Calculated properties

According to r2SCAN ΔSCF on HSE06 geometries, an O atom (bonded to 1 H at 0.96 Å and 2 Hf at 2.09 to 2.11 Å; bonded to the added H; 0.3 Å into the monoclinic HfO2 from the interface) at interstitial H (charge +1; 0.4 Å into the amorphous SiO2 from the interface) in a stack of monoclinic HfO2(001) on amorphous SiO2 (remark: atoms' shifts narrowly missed their lab check; one small model of the interface) has an O 1s core-level shift relative to the mean binding energy inside the defect-free monoclinic HfO₂ of 2.00 eV.

At the transition-state theory on r2SCAN+rVV10 (no better than guessing on published processes) level, the initial uptake of HfI4 with no inhibitor on Cu(111) (bare) versus β-phase Si₃N₄(0001) terminated by OH at 6.0 per nm² and NH at 6.0 per nm² (precursor at 10 Pa) (remark: this method missed its lab check on sticking probabilities; first steps on ideal surfaces, not a film's selectivity; the slab has a lower form; this approach missed its lab check on selectivity; uptake on Cu(111) may be too high; uptake on hydroxylated Si3N4 may be too low) shows a log₁₀ of the uptake selectivity ratio, Cu(111) over hydroxylated Si₃N₄, at 250 °C of 5.6 and a log₁₀ of the uptake selectivity ratio, Cu(111) over hydroxylated Si₃N₄, at 350 °C of 5.5.

At the rev-vdW-DF2//r2SCAN+rVV10 level, the etch step F2(g) → F (on a further Ge and a further Si) + F (on the site's own Si), with the surface's Ge-Si parted (the first reaction of F2 near the Si-Ge dimer bond of (*Ge)2(*GeF)SiF) on Si₀.₅Ge₀.₅(100)(2×1) with one F per dimer atom (at a site where one Ge atom starts bonded to F at 1.74, Si at 2.40, Si at 2.41, Si at 2.46 Å, 1.22 nm² cell) (remark: r2SCAN+rVV10 missed its lab check on barriers; another bond may react more easily; one random arrangement of the alloy; the saddle may be that of another motion) shows a ΔE‡ relative to the adsorbed state of 0.04 eV, a transition-state energy relative to the separated reactants of -0.09 eV, a reverse reaction barrier of 6.59 eV and an overall activation barrier (maximum energy increase from any state to a subsequent one) of 0.04 eV.

According to PBEsol (partly with r2SCAN force constants) + T-matrix and Boltzmann transport, a Sb-for-Ga substitution (Sb(Ga)) in hexagonal gallium nitride (charge +2, no free-carrier scattering, 1e20 defects/cm³) (remark: the same calculation in r2SCAN missed its lab check on dopants that give free carriers; the defect's scattering is probably a little low) has a lattice thermal conductivity perpendicular to the c axis at 300 K of 144 W/mK and a phonon thermal conductivity parallel to the c-axis at T = 300 K of 136 W/mK.

According to rev-vdW-DF2, the reaction Ru(cyclo[CH2CHCHCHCHCH])* → Ru* + cyclo[CH2CHCHCHCHCH]* on Ru(0001) precovered with 9.8 O per nm² (1.02 nm² cell) (remark: this method puts whole depositions too far uphill; the layer rearranges into a higher form than its reference, and a lower one may exist; an adsorbed state may be short-lived) has a surface reaction energy ΔE, each adsorbate in its own cell of 0.87 eV.

According to DFT-PBEsol, the (213̄0)-plane 180° domain wall of wz-ZnO (an IDB* with a kink every 2½ cells, whose step moves those kinks, at -1% biaxial strain across the polar axis) (remark: not checked against measurements) has a wall energy of 194.8 mJ/m², a domain-wall motion barrier per unit wall area of 99.2 mJ/m² and a ΔP between the adjacent domains of 179.2 μC/cm².

According to B2GP-PLYP-D3(BJ)//ωB97X-D3(BJ), the gas-phase dissociative electron attachment e⁻ + Zr(GeH3)Cl3 → ZrCl3 + GeH3⁻ (remark: not checked against measurements) has a thermochemical threshold at 0 K of 0.95 eV.

At the PBEsol (partly with r2SCAN force constants) + T-matrix and Boltzmann transport level, a P-for-O substitution (P(O)) in magnesium oxide (Fm3̄m, #225) (neutral, 1 unpaired electron, 1e20 defects/cm³) (remark: the same calculation in r2SCAN missed its lab check; leaves out scattering by the defect's spin or reorientation; the change in the bonds probably reaches beyond the atoms calculated; sensitive to a small gap between the defect's levels) shows a κ_lat at 300 K with boundary scattering (L = 20 nm) of 14.2 W/mK, a κ_lat at 300 K with boundary scattering (L = 100 nm) of 20.3 W/mK and a κ_lat at 300 K with boundary scattering (L = 1000 nm) of 25.8 W/mK.

At the rev-vdW-DF2 level, O on Se's site beside a vacancy of Se across the layer in free-standing monolayer 2H-MoSe2 (remark: not checked against measurements) shows a pair binding energy for neutral pair from neutral constituents (energy released on pairing) of 0.24 eV.

At the HSE06 on r2SCAN geometries level, an O atom (bonded to 2 In and 2 Zn; 3.45 Å from the defect) at an O vacancy (charge 0; the missing O was bonded to 1 In, 1 Ga and 2 Zn; nearest metals Ga at 1.7 Å, Zn at 1.8 Å, Zn at 1.9 Å, In at 2.6 Å and Ga at 3.3 Å) in amorphous In-Ga-Zn oxide (In:Ga:Zn = 3:1:2) (remark: such values missed their lab check; a learned potential made the glass) shows a ¹⁷O quadrupolar coupling constant C_Q of 1.58 MHz.

According to ωB97M-V/SMD//B3LYP-D4 with no outer waters, the aqueous conversion of [NbOF(OH)4]²⁻ (octahedral, singlet) to [NbO2F(OH)2]²⁻ (trigonal bipyramidal, singlet) (balanced by liquid water) (remark: not checked against measurements) has a standard free energy change ΔG° at 25 °C of 5.2 kJ/mol.

According to LAK, interstitial N in a stack of amorphous SiO2 between TaN(001) electrodes with 4.0 more O per nm² (2.0 Å from the electrode's outer plane at interface 1, 8.0×10¹³ per cm²) (remark: one site in one model; includes a wider rearrangement of the stack; not checked against measurements) has an E^f at EF of the metal electrode, vs. N₂ molecules of -0.69 eV.